Computed values

Compound, Space group, System, Functional, Average volume per atom [Å³ per atom]
rhombohedral zinc hexafluorozirconate, R-3, uniaxially strained by -1.6% along [0001], DFT (PBEsol), 16.2